m-HfO₂, Hᵢ-Si_Hf associate, charge 0, spin 1/2, about C1 symmetry, nucleus: O with 3 Hf at 2.10 to 2.18 Å, 2.55 Å from the atom with the most spin; PBEsol on HSE06 geometries (remark: this charge is never the stable one); isotropic hyperfine interaction with the oxygen-17 nucleus: -21.0 MHz; ¹⁷O dipolar hyperfine coupling T (A∥ = a_iso + 2T): -4.89 MHz; nuclear quadrupole coupling constant of ¹⁷O: 0.89 MHz; net spin within the atom's Voronoi cell: 0.041 electrons
alpha-quartz SiO2 [P3221], Nb on Si's site, charge 0, spin 1/2, about C2 symmetry, nucleus: O with 1 Si at 1.61 Å and 1 Nb at 1.90 Å, 1.9 Å from the atom with the most spin, mean of 2 alike; PBEsol on HSE06 geometries; isotropic hyperfine interaction with the oxygen-17 nucleus: 3.95 MHz; ¹⁷O dipolar hyperfine coupling T (A∥ = a_iso + 2T): -5.88 MHz; nuclear quadrupole coupling constant of ¹⁷O: -2.64 MHz; net spin within the atom's Voronoi cell: 0.051 electrons